Al3B5C (space group Amm2) by revPBE => calculated band gap 0.00 eV
CrCl3, sheet, +3% biaxial strain in its plane by MS2 => calculated band gap 3.00 eV
Ta2Nb2VN5 (space group C2/m), at 9 GPa by optB88-vdW => calculated band gap 0.00 eV
HfZr3C4 (space group Pm-3m, #221), +2.4% equibiaxial strain in (110), other strain components zero by RPBE => calculated band gap 0.00 eV